First-principles data

hybrid DFT (HSE06) gives a missing O atom next to Zr replacing Si (V_O–Zr_Si) in quartz (silicon(IV) oxide) (P3_221) (charge +1, spin 1/2, about C1 symmetry, nucleus: O with 2 Si at 1.58 to 1.64 Å, 1.58 Å from the atom with the most spin) (remark: this charge is never the stable one) a net p spin on the atom (in its PAW sphere) of 0.054 electrons. r2SCAN molecular dynamics gives one impact of a neutral 48 eV Ar atom on graphite (0001) substrate (normal incidence, impact parameters 0.08 and 1.36 Å to two top-layer C atoms, slab at 0 K, depth measured from the topmost host atom, positive inward) (remark: one trajectory, not a mean) a distance from the projectile to its nearest atom (at 0.9 fs) of 3.42 Å, a distance from the projectile to its nearest atom (at 5.1 fs) of 2.77 Å, a distance from the projectile to its nearest atom (at 9.4 fs) of 2.14 Å, a distance from the projectile to its nearest atom (at 14 fs) of 1.56 Å, a distance from the projectile to its nearest atom (at 18.3 fs) of 1.27 Å and a distance from the projectile to its nearest atom (at 20.5 fs) of 1.34 Å. r2SCAN+rVV10 predicts that a Mo atom (in ClMoO2; bonded to 2 O and Cl, and to W of the surface) of the adsorbed product of the step MoO2Cl2 → MoO2Cl* + Cl* on clean W(110) (adsorption density 0.88 nm⁻²) (remark: the product may have lower forms) has a shortest bond length Mo-O of 1.88 Å, a longest bond length Mo-O of 1.95 Å, a bond length Mo-Cl of 2.29 Å, a bond length Mo-W (to the surface) of 2.47 Å and a height above the adsorbate-free surface's top heavy atom of 2.1 Å. RPBE ΔSCF on r2SCAN+rVV10 geometries predicts that a C atom (bonded to 3 H and N; one of 2 alike) of intact adsorbed 1,3-dimethylimidazol-2-ylidene on H-covered Ru(0001) (θ = 1 ML, fcc sites) (adsorption density 0.99 nm⁻²) (remark: not checked against measurements; at best metastable, as a reacted form is lower; the hole is probably overscreened in this small cell) has a core-level C 1s binding-energy shift (relative to C bonded to 3 H and N in gaseous IMe, after adding the adsorbate-free surface's work function) of -0.63 eV. r2SCAN on r2SCAN+rVV10 geometries predicts that a freestanding anatase (I41/amd) TiO2 (112) slab with 6 cation layers (29 Å² surface cell, 3 HF added to each of the top and bottom faces) (remark: not checked against measurements; some molecules are loosely bound and turn easily; sensitive to the arrangement of H) has a magnitude of the difference between its faces' vacuum levels of 0.01 eV. transition-state theory with Eckart tunneling on ωB97M-V//ωB97X-D3(BJ) gives the gas-phase protolysis Rh(cod)Cp + HI → Rh(cod)I + CpH (cod: 1,5-cyclooctadiene) (remark: this method missed its lab check on rates) a log10 of the reaction probability per collision (100 °C, high-pressure limit) of -12.3, a log10 of the reaction probability per collision (200 °C, high-pressure limit) of -10.7, a log10 of the reaction probability per collision (300 °C, high-pressure limit) of -9.6 and a log10 of the reaction probability per collision (400 °C, high-pressure limit) of -8.8. B2GP-PLYP-D3(BJ)//ωB97X-D3(BJ) predicts that the gas-phase dissociation RuCl(OH) → Ru(OH) + Cl (remark: not checked against measurements) has a bond dissociation energy at 0 K of 4.19 eV. HSE06 on r2SCAN geometries predicts that a Zn atom (bonded to 4 O; to 5 O without the defect; 2.43 Å from the defect) at an O vacancy holding one H (charge +1; as H on metal; the missing O was bonded to 1 In and 3 Zn; nearest metals Zn at 2.0 Å, Zn at 2.0 Å, In at 2.4 Å, Zn at 2.4 Å and Zn at 3.2 Å) in a-In-Zn-O (cation ratio In:Zn = 1:3) (remark: such values missed their lab check; a learned potential made the glass; the sign means little, as η is near 1) has a quadrupole coupling C_Q of ⁶⁷Zn of -25.8 MHz. RPBE on rescaled r2SCAN geometries gives a freestanding (110) thin film (t = 0.64 nm) of IrAl (Pm-3m) (3 monolayers) (remark: not checked against measurements) an excess energy over the bulk crystal (0 K) of 0.488 eV/atom and an excess energy per nominal surface area (0 K) of 1.81 J/m². LAK on r2SCAN geometries predicts that an O atom (bonded to 1 In and 2 Ga; 3.79 Å from the defect) at interstitial H (charge +1; as a hydroxyl; nearest metals Zn at 2.3 Å, In at 2.5 Å, Zn at 2.8 Å, In at 2.9 Å and Zn at 3.1 Å) in amorphous InGaZnO4 cooled from the melt at 270 K/ps (remark: such values missed their lab check; a learned potential made the glass) has a quadrupole coupling C_Q of ¹⁷O of 3.54 MHz. r2SCAN+rVV10 gives an Zr atom adsorbed on free-standing graphene containing a divacancy with 4 O-for-C substitutions around its edge (adatom binding site, substrate supercell of 70 atoms) a work function (on the atom's side) of 4.05 eV. ωB97M-V//ωB97X-D3(BJ) predicts that the F⁻ + Ti(OH)3 dissociation channel of isolated TiF(OH)3⁻ (remark: not checked against measurements) has a dissociation energy at 0 K of 3.06 eV. ωB97M-V//ωB97X-D3(BJ) gives the gas-phase ion-pair formation e⁻ + Ta(O)Me → TaO⁺ + CH3⁻ + e⁻ (remark: not checked against measurements; spin-contaminated) a thermochemical threshold energy at 0 K of 10.62 eV. DFT (r2SCAN) gives Ge migration by the interstitial mechanism in bixbyite In2O3 (Ia-3) (path: the lowest for long-range travel, charge +4) (remark: depends on the cell's size; a rival form or path lies close; not checked against measurements) a migration volume (positive if pressure raises the barrier) of -4.2 Å³, a slope of the migration barrier with tensile biaxial strain in the (001) plane (minimum over orientations) of -170 meV/%, a slope of the migration barrier with tensile biaxial strain in the (001) plane (maximum over orientations) of 191 meV/%, a slope of the migration barrier with tensile strain under uniaxial stress along [110] (minimum over orientations) of -100 meV/% and a slope of the migration barrier with tensile strain under uniaxial stress along [110] (maximum over orientations) of 198 meV/%. detailed balance with unit sticking on r2SCAN+rVV10//rev-vdW-DF2 gives BHCl2 adsorbed on the Rh(211) surface (remark: the same calculation in rev-vdW-DF2 missed its lab check on binding energies; some starts fell apart, so it may be short-lived; the slab's lower magnetic state isn't used) a log10 of the desorption rate constant in s⁻¹ (200 °C) of -8.7, a log10 of the desorption rate constant in s⁻¹ (300 °C) of -4.2 and a log10 of the desorption rate constant in s⁻¹ (400 °C) of -1.2. RPBE on rescaled PBEsol geometries predicts that the (530) facet of tungsten silicide (C11b structure, unreconstructed, vicinal to (110)) (remark: not checked against measurements) has a surface energy of 2.25 J/m².